Computed values

- gas-phase ion-pair formation e⁻ + InMe3(OH2) → InMe2(OH2)⁺ + CH3⁻ + e⁻: PBE0-D3(BJ)//ωB97X-D3(BJ) (remark: not checked against measurements) reaction threshold energy from thermochemistry at 0 K 7.90 eV
- gas-phase dissociative ionization e⁻ + WCl5(SMe) → WCl5 + SMe⁺ + 2 e⁻: PBE0-D3(BJ)//ωB97X-D3(BJ) (remark: not checked against measurements) reaction threshold energy from thermochemistry at 0 K 10.57 eV
- Si, interstitial H atom, charge -1: DFT-PBEsol (remark: from a small supercell, whose images affect the defect strongly) minimum principal value of the onsite force-constant tensor Φ$_{ii}$ of the hydrogen atom 1.5 eV/Å², on-site IFC of H (intermediate axis) 1.5 eV/Å², on-site spring constant k$_{max}$ of hydrogen in the direction of greatest stiffness 2.7 eV/Å²
- a free-standing (101) film of 3 cation layers cut from tetragonal (P42/nmc) ZrO2, indexed on a 3.6 × 3.6 × 5.2 Å cell, with 4 H2O taken up on each face per 45 Å² cell: one-shot HSE06 on r²SCAN+rVV10 orbitals and geometries (remark: not checked against measurements; sensitive to the arrangement of H) Δ(E$_{vac}$ − E$_{VBM}$) relative to the bare film (bulk VBM, mean of the two faces) -1.68 eV
- gas-phase SnH$_2$(NH$_2$)$_2$ fragmenting into SnH(NH$_2$)$_2$ and atomic hydrogen: ωB97M-V//ωB97X-D3(BJ) (remark: not checked against measurements) bond dissociation energy (BDE) at 0 K 3.05 eV
- the reaction SiCl3F* → SiCl2F* + Cl* on Si-terminated NiSi2(111): r²SCAN+rVV10//rev-vdW-DF2 (remark: not checked against measurements) reaction energy for separately adsorbed reactants and products -1.02 eV
- bare Mo(110) surface, Mo(CO)6 adsorbed on a full inhibitor layer of ethanol (bound by EtOH → C2H5O* + ½ H2; 5.9 per nm²), less one molecule per cell,, 1.54 nm² cell, gas at 10 Pa: transition-state theory on r²SCAN+rVV10 (remark: not checked against measurements; the adsorbed molecule has taken so much charge that it has all but reacted; the inhibitors move aside, over an unknown barrier; the reference layer relaxed to a lower form; with estimated vibrations) lg θ$_{eq}$ for molecular adsorption at 250 °C, with no reactions considered 0.0
- Sn$_4$As$_3$ [R$\bar{3}$m, rhombohedral], r2SCAN structure: DFT-PBEsol (remark: without dispersion, so weakly bound layers or chains may lie too far apart) ρ₀λ product along a (constant mean free path approximation) 15.4 ×10⁻¹⁶ Ω m², ρλ along the c axis at constant λ 28.0 ×10⁻¹⁶ Ω m², resistivity times electron mean free path (same λ for all states, from the directional mean of the conductivity) 18.1 ×10⁻¹⁶ Ω m²
- a free-standing (101) film of 6 cation layers cut from rutile (P42/mnm) SnO2, with 1 HCl taken up on each face per 27 Å² cell: r²SCAN+rVV10 (remark: not checked against measurements) surface energy per unit area (mean of both faces, relative to the crystal and free HCl at 0 K) 0.61 J/m2, energy relative to bulk rutile (P42/mnm) and isolated HCl at 0 K 172.2 meV per cation, reaction energy per HCl taken up by the bare film (negative if exothermic) -2.245 eV
- Al/Sc-terminated Al$_3$Sc(111) with adsorbed Al(CH$_3$)Br$_2$: optB88-vdW//rev-vdW-DF2 (remark: the same calculation in rev-vdW-DF2 missed its lab check; some starts fell apart, so it may be short-lived) energy of adsorption (negative = exothermic) -1.94 eV, formation energy ΔE$_f$ with respect to solid aluminum and gaseous HBr, CH$_4$ and H$_2$ -3.70 eV
- amorphous InGaZnO$_4$ cooled from the melt at 270 K/ps, O atom (bonded to 2 In and 1 Ga at 1.85 to 2.14 Å) (the lower in coupling of 2 such), defect-free, quenched sample 5: DFT-r2SCAN (remark: such values missed their lab check; a learned potential made the glass) nuclear quadrupole coupling constant C_Q of ¹⁷O 4.25 MHz, electric field gradient asymmetry parameter 0.77
- first intermediate in the aqueous cleavage of the B-O bond of BF2-OSi(OH)3 (a cluster model of borosilicate glass) by water, 3 further explicit waters, in pure water, associative path; at this point: adduct: B3LYP-D4/C-PCM B–O distance to the leaving group 1.426 angstrom
- bare Ru(0001) versus amorphous Si3N4 with 4.3 NH2 and 4.3 NH per nm², initial uptake of bis(ethylcyclopentadienyl)ruthenium after the inhibitor C6H6 (100 Pa; a layer with a one-molecule gap in each cell wherever it stays), precursor at 10 Pa: transition-state theory on r²SCAN+rVV10 (no better than guessing on published processes) (remark: this method missed its lab check on sticking probabilities; first steps on ideal surfaces, not a film's selectivity; one patch of a glass that a learned potential made; the slab has a lower form; this approach missed its lab check on selectivity; uptake on Ru(0001) is rough; uptake on Si3N4 is rough) base-10 logarithm of the uptake rate on Ru(0001) relative to Si$_3$N$_4$ at 150 °C 20.3, base-10 logarithm of the uptake rate on Ru(0001) relative to Si$_3$N$_4$ at 250 °C 16.4
- Nb [Im$\bar{3}$m, cubic], Al substituting for Nb at the unstable stacking fault for 1/2[1$\bar{1}$1] slip on (110): PBEsol on r²SCAN geometries (remark: not checked against measurements) ΔE$_{seg}$ (site adjacent to the fault plane, nearest position, negative = segregation favored) -0.011 eV
- gas-phase reaction As(OtBu)3 + NH3 → As(NH2)(OtBu)2 + tBuOH: r²SCAN-D4//PBE0-D3(BJ) (remark: not checked against measurements; the barrier from the reactants' complex may be much higher) ΔH‡ (298 K), one step, relative to separated reactants 135.6 kJ/mol
- 4H-SiC [P63mc], Zr on Si's site, on the 2a site with 4 C neighbours at a mean 1.88 Å: r²SCAN with HSE06 band edges only stable charge state 0.00 e
- reaction Ru(tmm)(CO)3(g) + 2 O3(g) → Ru(s) + 2 CO2(g) + 5 CO(g) + 3 H2(g), tmm: trimethylenemethane: RPBE//rev-vdW-DF2 (remark: this method missed its lab check, putting depositions too far uphill) electronic reaction energy ΔE$_r$ -10.30 eV, free energy of reaction, ΔG$_r$, at 200 °C and a partial pressure of 1 bar for each gas -15.63 eV, free energy of reaction, ΔG$_r$, at 300 °C and a partial pressure of 1 bar for each gas -16.59 eV, free energy of reaction, ΔG$_r$, at 400 °C and a partial pressure of 1 bar for each gas -17.55 eV
- H-covered Si0.5Ge0.5(001)-2×1, strained to the lattice of Si (−2.0%), reaction SiCl2(g) + H* → SiHCl2* (insertion in a surface bond) at a surface Si atom, 2.36 nm² cell: r²SCAN+rVV10 (remark: one random arrangement of the alloy) product-state bond length of the newly formed Si–Si bond 2.33 angstrom, interatomic distance of the newly created Si-H bond in the reaction product 1.48 angstrom
- Au interstitial in a-W$_2$C, relaxed from the largest voids, mean over sites: DFT-r2SCAN (remark: this method missed its lab check; a learned potential made the glass; the glass settled further at some sites; single hops understate the barrier to diffusion) min E$_m$ (single hop) 2.11 eV, insertion energy at the transition state of the easiest hop, with respect to bulk Au 4.31 eV
- Si2Cl6 adsorbed on bare Ir(111), coverage 0.98 per nm², reacted: split into SiCl2 (on Ir), SiCl3 (on Ir) and Cl (on Ir), 1 Si-Si and 2 Si-Cl bonds opened and 1 Si-Cl bond formed: rev-vdW-DF2 (remark: the same calculation in r2SCAN+rVV10 missed its lab check; other products may be lower) E$_{ads}$ for reactive adsorption from the gas phase (negative if exothermic) -3.77 eV
- CpH adsorbed on α-cristobalite SiO2(101) with 4.9 single silanols per nm², coverage 0.61 per nm², intact: RPBE-D3//r²SCAN+rVV10 (remark: the same calculation in r2SCAN+rVV10 missed its lab check) adsorption energy, defined as E(adsorbate/surface) − E(surface) − E(free adsorbate) -0.52 eV
- thermal atomic layer deposition of WSi₂ from WBr₅, followed by SiHCl₃ and then H₂, on the Si-terminated (112) surface of tetragonal WSi₂, doses: 10 Pa for 2 s then 100 Pa for 10 s then 100 Pa for 10 s, with 5 s purges: a mean-field microkinetic model on r²SCAN+rVV10//rev-vdW-DF2 (worse than guessing on published processes) (remark: this model missed its lab check; growth from the precursor alone may be false; some by-products' volatility is assumed; saturation is unsure, as dense layers rebuild the surface; no growth of WSi2; that may be false, as this functional puts deposition too far uphill) net number of Si atoms deposited per unit area per cycle at 100 °C 0.00 atoms/nm², net number of W atoms deposited per unit area per cycle at 100 °C 0.00 atoms/nm², net number of Si atoms deposited per unit area per cycle at 200 °C 0.00 atoms/nm², net number of W atoms deposited per unit area per cycle at 200 °C 0.00 atoms/nm²
- amorphous phase of In-Ga-Zn-O with 2:3:1 cation stoichiometry, metal with a share of the trapped electrons at interstitial H (charge -1; with two electrons trapped on metals): LAK ΔSCF on r²SCAN geometries (remark: not checked against measurements; a learned potential made the glass; without the cell's charged background, about 0.2 eV higher per unit of positive charge; some sites may ionize in a larger cell; some sites include a lasting rearrangement of the glass; most sites are probably less stable than at charge +1) Ga 2p binding energy minus its mean value in the defect-free film (averaged over 7 Ga sites) -0.69 eV, minimum Ga 2p core-level binding-energy shift over 7 Ga sites (relative to the Ga mean in the defect-free film) -0.90 eV, XPS binding-energy shift of Ga 2p from the gallium average in the defect-free film (highest value among 7 sites where the probed atom is Ga) -0.30 eV
- ZrSiO4 [I41/amd], vacancy of O next to a vacancy of Zr, charge -2: DFT-r2SCAN (remark: such values missed their lab check) initial-state Si 2p core-level shift ΔE$_B$ with respect to the perfect crystal for the atom at 3.3 Å from the defect centre -0.84 eV, initial-state O 1s core-level binding-energy shift relative to the perfect crystal (single atom 3.4 Å from the defect center, lower value of the 2 inequivalent sites at that distance) -1.54 eV, initial-state O 1s core-level binding energy shift relative to the pristine crystal, averaged over 2 atoms at 3.4 Å from the defect center (higher value of 2 inequivalent site types at that distance) -0.45 eV, initial-state Si 2p core-level shift ΔE$_B$ with respect to the perfect crystal for the atom at 3.5 Å from the defect centre 0.09 eV, initial-state O 1s core-level shift ΔE$_B$ with respect to the perfect crystal for the atom at 3.5 Å from the defect centre 0.10 eV, initial-state O 1s core-level shift ΔE$_B$ with respect to the perfect crystal for the atom at 5.2 Å from the defect centre 0.76 eV